First-principles data

Within SevenNet-l3i5 (machine-learned potential), monoclinic Al3Ga2InSb6 (Cm) is found to have a B0 of 38 GPa.

Within PET-OMat-S+D3(BJ) (machine-learned potential), monoclinic Al3As4B2Sb (Cm) is found to have a B0 of 80 GPa.